crystal, symmetry, system, theory, remark, result
Al1 Ga1 In2 Sb4, Amm2, +1% (001) biaxial strain, r2SCAN, -, E(ε) − E(0) 1.452 meV atom⁻¹; half-trace of the in-plane stress tensor (compression negative) 0.726 GPa
K2CeAg2S4, C2/m, -3% uniaxial strain along [001], PBEsol, -, E(ε) − E(0) 3.608 meV atom⁻¹; applied uniaxial stress (σ > 0 for tension) -1.490 GPa
semseyite (Pb₉Sb₈S₂₁), -, sheared by +2.25% between the [100] and [010] axes, PBEsol, -, E(ε) − E(0) 0.996 meV atom⁻¹; σ_shear 0.571 GPa
B1 Ni2 Rh4 Ti2, I4/mmm, "under uniaxial strain of +2% in the [110] direction, other dimensions fixed", MACE-MPA-0 (machine-learned potential), -, E(ε) − E(0) 5.577 meV atom⁻¹; applied uniaxial stress (σ > 0 for tension) 6.708 GPa
Al1 As3 Ga1 In3 P2, Pm, uniaxially strained by -1.6% along [001], PET-OMAD-S (machine-learned potential), -, E(ε) − E(0) 1.997 meV atom⁻¹; applied uniaxial stress (σ > 0 for tension) -1.605 GPa
β-cristobalite SiO2, I-42d, -2.4% biaxial strain in the (100) plane, PET-MAD-S 1.6 (machine-learned potential), -, E(ε) − E(0) 6.111 meV atom⁻¹; half-trace of the in-plane stress tensor (compression negative) -2.766 GPa
Hg1 S1 Se3 Zn3, Cm, "(001) biaxial strain, ε_∥ = +2.4%, ε_⊥ = 0", Stillinger-Weber (force field), -, E(ε) − E(0) 12.69 meV atom⁻¹; half-trace of the in-plane stress tensor (compression negative) 3.529 GPa
ε-cobalt, P4₁32, "(001) biaxial strain, ε_∥ = -3.6%, ε_⊥ = 0", EAM (force field), -, E(ε) − E(0) 44.21 meV atom⁻¹; half-trace of the in-plane stress tensor (compression negative) -19.08 GPa
Cu2 Ni3 Sn2, C2/m, -0.75% (001) biaxial strain, PET-OMat-S (machine-learned potential), -, E(ε) − E(0) 0.745 meV atom⁻¹; half-trace of the in-plane stress tensor (compression negative) -0.961 GPa
Ge2 La1 Ta2, I4/mmm, +1.5% (100) biaxial strain, PET-OMAD-S (machine-learned potential), -, E(ε) − E(0) 3.728 meV atom⁻¹; half-trace of the in-plane stress tensor (compression negative) 2.217 GPa
Mo3 Si2 V3, R32, sheared by +3.6% between the [11̄00] and [0001] axes, PET-MAD-S 1.6 (machine-learned potential), -, E(ε) − E(0) 7.727 meV atom⁻¹; σ_shear 5.120 GPa
Mo₆Co₇ μ phase, -, uniaxially strained by +2.4% along [0001], EAM (force field), -, E(ε) − E(0) 4.692 meV atom⁻¹; applied uniaxial stress (σ > 0 for tension) 4.521 GPa
Mn6SiGeC2, I-42m, "+3% biaxial strain in the (001) plane, other dimensions held", SevenNet-l3i5 (machine-learned potential), -, E(ε) − E(0) 28.20 meV atom⁻¹; half-trace of the in-plane stress tensor (compression negative) 12.90 GPa
TiPd2, I4/mmm, "+3% uniaxial strain along [100], other dimensions held", MEAM (force field), -, E(ε) − E(0) 7.678 meV atom⁻¹; applied uniaxial stress (σ > 0 for tension) 5.299 GPa
Al4 In1 P2 Sb3, Imm2, uniaxially strained by +1.5% along [001], MACE-MPA-0 (machine-learned potential), -, E(ε) − E(0) 0.926 meV atom⁻¹; applied uniaxial stress (σ > 0 for tension) 0.748 GPa
Be1 Ca1 O2, I4̄2d, +1% (001) biaxial strain, PET-OMat-S (machine-learned potential), -, E(ε) − E(0) 1.452 meV atom⁻¹; half-trace of the in-plane stress tensor (compression negative) 2.413 GPa
Cu2Sb-type manganese aluminum germanide, -, uniaxially strained by +0.5% along [100], HSE06, doubtful, E(ε) − E(0) 0.162 meV atom⁻¹; applied uniaxial stress (σ > 0 for tension) 0.534 GPa
Au1 Cu1 La2 Pt2 Zn4, P4̄m2, uniaxially strained by +2.25% along [110], PET-OMAD-S (machine-learned potential), -, E(ε) − E(0) 1.043 meV atom⁻¹; applied uniaxial stress (σ > 0 for tension) 0.747 GPa
CdI2-type nickel dioxide, -, sheared by +3.38% between the [112̄0] and [11̄00] axes, rev-vdW-DF2, -, E(ε) − E(0) 4.524 meV atom⁻¹; σ_shear 4.354 GPa
B1 Fe2 Ni1, I4̄, uniaxially strained by +4.5% along [100], PET-OMat-S (machine-learned potential), -, E(ε) − E(0) 5.358 meV atom⁻¹; applied uniaxial stress (σ > 0 for tension) 3.987 GPa
C2 I1 K1 N2, C2/m, uniaxially strained by -1% along [010], PET-OMat-S+D3(BJ) (machine-learned potential), -, E(ε) − E(0) 0.246 meV atom⁻¹; applied uniaxial stress (σ > 0 for tension) -0.219 GPa
ordered Cd₀.₂₅Hg₀.₇₅S, R3m, uniaxially strained by +1.2% along [112̄0], PBEsol, -, E(ε) − E(0) 0.480 meV atom⁻¹; applied uniaxial stress (σ > 0 for tension) 0.551 GPa
Ga2 Hf1 Mg1 O6, R3, uniaxially strained by -1.5% along [0001], MACE-MPA-0+D3(BJ) (machine-learned potential), -, E(ε) − E(0) 1.546 meV atom⁻¹; applied uniaxial stress (σ > 0 for tension) -3.106 GPa
Hg5 Mg1 S2 Te4, P3m1, +2.4% (0001) biaxial strain, PET-MAD-S 1.6+D3(BJ) (machine-learned potential), -, E(ε) − E(0) 7.776 meV atom⁻¹; half-trace of the in-plane stress tensor (compression negative) 1.633 GPa